DFT results

Task: estimate the r²SCAN ΔSCF on HSE06 geometries result for a Si atom (bonded to 4 Si at 2.36 to 2.37 Å; 4.1 Å from the defect's centre; 0.7 Å into the Si from the interface) at interstitial H (charge +1; 1.3 Å into the Si from the interface) in a stack of pseudomorphic Si on Si0.75Ge0.25(001) (remark: atoms' shifts narrowly missed their lab check; one small model of the interface; the frozen core made Si's shifts 12% too large in test molecules).
Answer: Si 2p BE shift vs. the same atom without the defect 0.28 eV

Task: estimate the r²SCAN ΔSCF on HSE06 geometries result for a Si atom (bonded to 1 H at 1.45 Å and 3 O at 1.61 to 1.71 Å; bonded to the added H; 1.2 Å into the amorphous SiO2 from the SiO2/Hf0.5Zr0.5O2 interface nearest the channel's lower face) at interstitial H (charge -1; 2.2 Å into the amorphous SiO2 from the SiO2/Hf0.5Zr0.5O2 interface nearest the channel's lower face) in a stack of Hf<sub>0.5</sub>Zr<sub>0.5</sub>O<sub>2</sub>-on-SiO<sub>2</sub> dielectric stack on the (001) surface of silicon (remark: atoms' shifts narrowly missed their lab check; one small model of the interface; the frozen core made Si's shifts 12% too large in test molecules; includes this model's interface dipole).
Answer: Si 2p BE shift (zero at the mean line inside defect-free Si) 2.83 eV

Q: What does r²SCAN ΔSCF on HSE06 geometries give for a Si atom (bonded to 4 O at 1.58 to 1.78 Å; 2.6 Å from the defect's centre; 4.9 Å into the amorphous SiO2 from the interface) at an O vacancy (charge +2; 3.0 Å into the amorphous SiO2 from the interface) in a stack of amorphous SiO<sub>2</sub> with an orthorhombic Hf<sub>0.5</sub>Zr<sub>0.5</sub>O<sub>2</sub>(100) overlayer (remark: atoms' shifts narrowly missed their lab check; one small model of the interface; the alloy is an ordered stand-in; the frozen core made Si's shifts 12% too large in test molecules)?
A: The Si 2p BE shift vs. the same atom without the defect is 2.10 eV.

Task: estimate the HSE06 ΔSCF result for a Si atom (bonded to 4 N at 1.73 to 1.80 Å; 1.7 Å from the defect's centre; 3.8 Å into the amorphous Si3N4 from the interface) at an N dangling bond (backed by two Si) (charge +1; spin moment 2 μB; 4.5 Å into the amorphous Si3N4 from the interface) in a stack of SiO2 on Si3N4 (remark: atoms' shifts narrowly missed their lab check; one small model of the interface; the mean of any spin-split line; its carriers may lie in a trap of the stack's own; this charge may be bound only by the small cell; the frozen core made Si's shifts 12% too large in test molecules).
Answer: Si 2p core-level shift with respect to the mean binding energy in the interior of a-Si<sub>3</sub>N<sub>4</sub> without the defect 0.45 eV

Q: What does HSE06 ΔSCF give for a Si atom (bonded to 1 B at 2.07 Å and 3 Si at 2.36 to 2.40 Å; bonded to the added B; 0.8 Å into the Si from the interface) at a Si dangling bond (backed by two O and one Si) with B in place of the Si (charge 0; 1.0 Å into the amorphous SiO2 from the interface) in a stack of SiO<sub>2</sub> on (110)-oriented Si (remark: atoms' shifts narrowly missed their lab check; one small model of the interface; the frozen core made Si's shifts 12% too large in test molecules)?
A: The Si 2p BE shift (zero at the mean line inside defect-free Si) is -0.13 eV.

Task: estimate the r²SCAN ΔSCF result for a defect pair of a C self-interstitial and interstitial O (C<sub>i</sub>–O<sub>i</sub>) in 4H-SiC (4H polytype, charge -2, on the C site with 4 Si at 1.88 to 1.90 Å, atom: Si with 1 O at 1.86 Å and 5 C at 1.86 to 2.36 Å, 1.9 Å from the defect) (remark: such values missed their lab check; the frozen core may make Si's shifts 10 to 20% too large).
Answer: Si 2p binding energy shift with respect to the corresponding site in the pristine bulk -1.03 eV, Si 2p core-level binding energy shift relative to the average over Si sites in the perfect crystal -1.01 eV, initial-state Si 2p binding-energy shift with respect to the corresponding site in the pristine crystal -0.93 eV and final-state term of the Si 2p CLS (referenced to the equivalent site in the defect-free bulk) -0.10 eV

Q: What does HSE06 ΔSCF give for a Si atom (bonded to 1 P at 2.29 Å and 3 Si at 2.35 to 2.40 Å; bonded to the added P; 1.8 Å into the Si0.5Ge0.5 from the Si0.5Ge0.5/SiO2 interface at the channel's upper face) at a Si dangling bond (backed by one Ge, one O and one Si) with P in place of the Si (charge 0; 0.5 Å into the Si0.5Ge0.5 from the Si0.5Ge0.5/SiO2 interface at the channel's upper face) in a stack of HfO2/SiO2 on Si0.5Ge0.5(001) strained to Si (remark: atoms' shifts narrowly missed their lab check; one small model of the interface; the alloy is an ordered stand-in; the frozen core made Si's shifts 12% too large in test molecules)?
A: The Si 2p BE shift vs. the same atom without the defect is 0.26 eV.

Q: What does HSE06 ΔSCF give for a Si atom (bonded to 3 Si at 2.34 to 2.40 Å and 1 Al at 2.38 Å; bonded to the added Al; 1.7 Å into the Si from the Si/SiO2 interface at the channel's upper face) at a Si dangling bond (backed by two Si and one O) with Al in place of the Si (charge 0; 0.7 Å into the Si from the Si/SiO2 interface at the channel's upper face) in a stack of HfO<sub>2</sub>-on-SiO<sub>2</sub> dielectric stack on the (001) surface of silicon (remark: atoms' shifts narrowly missed their lab check; one small model of the interface; the frozen core made Si's shifts 12% too large in test molecules)?
A: The Si 2p BE shift vs. the same atom without the defect is -0.26 eV.

Q: What does HSE06 ΔSCF give for a Si atom (bonded to 3 C at 1.87 to 1.98 Å; 1.9 Å from the defect's centre; 3.1 Å into the 4H-SiC from the interface at the Si face (0001) of 4H-SiC) at a C vacancy (charge 0; 1.3 Å into the 4H-SiC from the interface at the Si face (0001) of 4H-SiC) in a stack of SiO2 on the polar faces of 4H-SiC (remark: atoms' shifts narrowly missed their lab check; one small model of the interface; atoms move off their sites; the frozen core made Si's shifts 12% too large in test molecules)?
A: The Si 2p BE shift vs. the same atom without the defect is -0.59 eV.

Q: What does r²SCAN ΔSCF on HSE06 geometries give for a Si atom (bonded to 4 O at 1.57 to 1.88 Å; 1.7 Å from the defect's centre; 3.8 Å into the amorphous SiO2 from the interface) at an O vacancy (charge +2; 4.6 Å into the amorphous SiO2 from the interface) in a stack of monoclinic HfO<sub>2</sub>(001)/amorphous SiO<sub>2</sub> stack (remark: atoms' shifts narrowly missed their lab check; one small model of the interface; the frozen core made Si's shifts 12% too large in test molecules; not converged with the cell's size)?
A: The Si 2p BE shift vs. the same atom without the defect is 2.20 eV.

Q: What does HSE06 ΔSCF give for a Si atom (bonded to 3 N at 1.76 to 1.83 Å and 1 Si at 2.58 Å; 1.3 Å from the defect's centre; 3.3 Å into the amorphous Si3N4 from the interface at the N face (000-1) of Al0.25Ga0.75N) at an N vacancy (charge +1; 4.0 Å into the amorphous Si3N4 from the interface at the N face (000-1) of Al0.25Ga0.75N) in a stack of Si<sub>3</sub>N<sub>4</sub>/Al<sub>0.25</sub>Ga<sub>0.75</sub>N structure with polar interfaces (remark: atoms' shifts narrowly missed their lab check; one small model of the interface; the frozen core made Si's shifts 12% too large in test molecules)?
A: The Si 2p BE shift vs. the same atom without the defect is 0.58 eV.

Q: What does PBEsol ΔSCF on HSE06 geometries give for a Si atom (bonded to 2 O at 1.70 to 1.72 Å and 2 Si at 2.34 to 2.36 Å; 4.4 Å from the defect's centre; 0.6 Å into the Si from the interface) at interstitial H (charge +1; 1.5 Å into the amorphous Al2O3 from the interface) in a stack of Al<sub>2</sub>O<sub>3</sub> on (001)-oriented Si (remark: atoms' shifts narrowly missed their lab check; one small model of the interface; the frozen core made Si's shifts 12% too large in test molecules)?
A: The Si 2p BE shift vs. the same atom without the defect is 0.20 eV, the initial-state term of ΔE<sub>B</sub>(Si 2p) relative to the same atom in the defect-free model is 0.28 eV and the final-state contribution to the Si 2p core-level shift relative to the same atom without the defect is -0.08 eV.

Q: What does PBEsol ΔSCF on HSE06 geometries give for a Si atom (bonded to 3 O at 1.58 to 1.62 Å and 1 Cl at 2.00 Å; bonded to the added Cl; 4.2 Å into the amorphous SiO2 from the interface) at a Si dangling bond (backed by three O) with added Cl (charge 0; 4.6 Å into the amorphous SiO2 from the interface) in a stack of SiO<sub>2</sub> on (110)-oriented Si<sub>0.75</sub>Ge<sub>0.25</sub> strained to match the silicon lattice (remark: atoms' shifts narrowly missed their lab check; one small model of the interface; the frozen core made Si's shifts 12% too large in test molecules; includes this model's interface dipole)?
A: The ΔBE(Si 2p) vs. the interior average of defect-free Si<sub>0.75</sub>Ge<sub>0.25</sub> is 3.38 eV, the Si 2p core-level shift in the initial-state approximation, relative to the average for atoms inside the Si<sub>0.75</sub>Ge<sub>0.25</sub> in the absence of the defect is 1.25 eV and the final-state contribution to the Si 2p binding-energy shift relative to the mean line inside defect-free Si<sub>0.75</sub>Ge<sub>0.25</sub> is 2.13 eV.

Q: What does PBEsol ΔSCF on HSE06 geometries give for a Si atom (bonded to 4 O at 1.59 to 1.85 Å; 2.7 Å from the defect's centre; 5.6 Å into the amorphous SiO2 from the interface) at an O vacancy (charge +2; 5.5 Å into the amorphous SiO2 from the interface) in a stack of SiO<sub>2</sub>-covered GaN(1-100) (remark: atoms' shifts narrowly missed their lab check; one small model of the interface; the frozen core made Si's shifts 12% too large in test molecules)?
A: The Si 2p core-level shift with respect to the mean binding energy in the interior of a-SiO<sub>2</sub> without the defect is 2.42 eV, the initial-state part of ΔE<sub>B</sub>(Si 2p) w.r.t. the mean E<sub>B</sub> of interior sites in amorphous SiO<sub>2</sub> with the defect absent is 2.62 eV and the final-state contribution to the Si 2p core-level shift relative to the mean line inside defect-free amorphous SiO<sub>2</sub> is -0.20 eV.

Q: What does HSE06 ΔSCF give for a Si atom (bonded to 1 F at 1.61 Å and 3 Si at 2.34 to 2.40 Å; bonded to the added F; 0.7 Å into the Si from the interface) at a Si dangling bond (backed by three Si) with added F (charge 0; 0.1 Å into the amorphous HfO2 from the interface) in a stack of HfO<sub>2</sub> on (001)-oriented Si (remark: atoms' shifts narrowly missed their lab check; one small model of the interface; the frozen core made Si's shifts 12% too large in test molecules)?
A: The Si 2p BE shift vs. the same atom without the defect is 1.10 eV.

Q: What does PBEsol ΔSCF on r²SCAN geometries give for a defect pair of a F dopant on an O site and a Si dopant on a Ge site (F<sub>O</sub>–Si<sub>Ge</sub>) in α-quartz GeO<sub>2</sub> in #152 (charge +1, atom: Si with 1 F at 1.59 Å and 3 O at 1.62 Å, part of the defect) (remark: such values missed their lab check; the frozen core may make Si's shifts 10 to 20% too large)?
A: The Si 2p core-level shift with respect to Si_Ge in the 0 charge state is 0.75 eV.

Task: estimate the r²SCAN ΔSCF on HSE06 geometries result for a Si atom (bonded to 1 O at 1.62 Å, 1 F at 1.64 Å and 2 Si at 2.34 to 2.38 Å; bonded to the added F; 0.4 Å into the Si0.75Ge0.25 from the Si0.75Ge0.25/SiO2 interface at the channel's upper face) at an O vacancy with added 2 F (charge 0; 0.2 Å into the Si0.75Ge0.25 from the Si0.75Ge0.25/SiO2 interface at the channel's upper face) in a stack of HfO<sub>2</sub>/SiO<sub>2</sub>/Si<sub>0.75</sub>Ge<sub>0.25</sub>(001) (channel strained to Si) (remark: atoms' shifts narrowly missed their lab check; one small model of the interface; the alloy is an ordered stand-in; the frozen core made Si's shifts 12% too large in test molecules).
Answer: ΔBE(Si 2p) vs. the interior average of defect-free Si<sub>0.75</sub>Ge<sub>0.25</sub> 2.27 eV

Q: What does HSE06 ΔSCF give for a Si atom (bonded to 3 Si at 2.33 to 2.38 Å; 2.3 Å from the defect's centre; 2.6 Å into the Si from the interface) at interstitial H (charge -1; 1.0 Å into the Si from the interface) in a stack of Si3N4 on Si(001) (remark: atoms' shifts narrowly missed their lab check; one small model of the interface; the frozen core made Si's shifts 12% too large in test molecules)?
A: The Si 2p BE shift vs. the same atom without the defect is -0.90 eV.